Simulation summary

Crystal; Symmetry; Method; Remark; Result
cubic rubidium hexafluorogermanate; Fm-3m, no. 225; r2SCAN; -; "electrons per atom (filled shells, Rb 4p) 6.0; band centre from the valence band top (filled shells, Rb 4p) -6.25 eV; electrons per atom (filled shells, Ge 4s) 0.5; band centre from the valence band top (filled shells, Ge 4s) -5.91 eV; electrons per atom (filled shells, Ge 4p) 0.7; band centre from the valence band top (filled shells, Ge 4p) -3.19 eV"
C13H9N3O; Cc, no. 9; r2SCAN+rVV10; -; "electron mass (at 3° from the normal to the bc plane) 1.0 m_e; electron mass (at 3° from c) 13 m_e; electron mass (along b) 13 m_e"
YAgMo2O8 (silver yttrium molybdate); I-4m2, no. 119; r2SCAN; -; "field gradient Vzz (Ag) 6.10 ×10²¹ V/m²; field gradient's asymmetry (Ag) 0.00; field gradient Vzz (Y) 4.83 ×10²¹ V/m²; field gradient's asymmetry (Y) 0.00"
KPrGeSe4; P21, no. 4; r2SCAN+rVV10; 4f levels left out; theoretical least direct gap 2.04 eV
LaBiGeO5; Pbca, no. 61; r2SCAN shifted to the HSE06 gap + spin-orbit coupling; -; "refractive index at 589 nm (along a) 2.08; refractive index at 589 nm (along b) 2.06; refractive index at 589 nm (along c) 2.06"
Co7Ni5; Pmm2, no. 25; r2SCAN; -; "mean Bader charge (Co) 0.07 e; mean Bader charge (Ni) -0.10 e"
USnSe4; C2/m, no. 12; r2SCAN+rVV10; -; magnetic moment 0.00 μB per atom
RbAgMoCl6; P312; r2SCAN+U+rVV10; -; "field gradient Vzz (Rb) -2.66 ×10²¹ V/m²; field gradient's asymmetry (Rb) 0.00; quadrupole coupling size (Rb) 8.59 MHz; highest NQR line (Rb) 4.30 MHz; field gradient Vzz (Ag) 2.57 ×10²¹ V/m²; field gradient's asymmetry (Ag) 0.00"
Rb2AgEuF6; P-1, no. 2; r2SCAN; -; "electrons per atom (filled shells, Rb 4p) 6.0; band centre from the valence band top (filled shells, Rb 4p) -9.74 eV; electrons per atom (filled shells, Ag 4d) 9.9; band centre from the valence band top (filled shells, Ag 4d) -1.01 eV; electrons per atom (filled shells, Eu 5d) 1.0; band centre from the valence band top (filled shells, Eu 5d) -4.24 eV"
SnTaS2; P-6m2, no. 187; r2SCAN; -; states at Fermi level with spin-orbit coupling 0.31 per eV per atom
PdPtB; Fdd2, no. 43; r2SCAN; -; "colour CIELAB (L*) 76; colour CIELAB (a*) 3; colour CIELAB (b*) 5; colour CIELAB (C*) 5"
Sc3RuGe3; C2/m, no. 12; r2SCAN; -; resistivity times mean free path along worst axis 37.8 ×10⁻¹⁶ Ω m²